* cleavage of the TaOF–O bond in gas-phase TaO2F: r²SCAN-D4//ωB97X-D3(BJ) (remark: not checked against measurements) bond dissociation energy at 0 K 6.94 eV
* cleavage of the VO–F bond in gas-phase VOF: CCSD(T)//ωB97X-D3(BJ) (remark: not checked against measurements; some of this molecule's thresholds have a large triples correction) bond dissociation energy at 0 K 5.74 eV
* gas-phase dissociation NbO(OMe)3 → Nb(OMe)3 + O: ωB97M-V//ωB97X-D3(BJ) (remark: not checked against measurements) bond dissociation energy at 0 K 7.50 eV
* gas-phase dissociation PHMe2 → PMe2 + H: B2GP-PLYP-D3(BJ)//ωB97X-D3(BJ) (remark: not checked against measurements) bond dissociation energy at 0 K 3.28 eV
* the gas-phase dissociation WCl2Br → WCl2 + Br: ωB97M-V//ωB97X-D3(BJ) (remark: not checked against measurements; a ground state's spin is unsure) bond dissociation energy at 0 K 3.74 eV
* gas-phase dissociation Zn(OEt) → Zn + OEt: PBE0-D3(BJ)//ωB97X-D3(BJ) (remark: not checked against measurements; a structure keeps a stray imaginary mode) bond dissociation energy at 0 K 1.08 eV
* gas-phase dissociation SiF2(OSiMe3) → SiF(OSiMe3) + F: r²SCAN-D4//ωB97X-D3(BJ) (remark: not checked against measurements) bond dissociation energy at 0 K 4.86 eV
* gas-phase dissociation AlMe(OH2) → Al(OH2) + CH3: r²SCAN-D4//ωB97X-D3(BJ) (remark: not checked against measurements; a structure keeps a stray imaginary mode) bond dissociation energy at 0 K 2.78 eV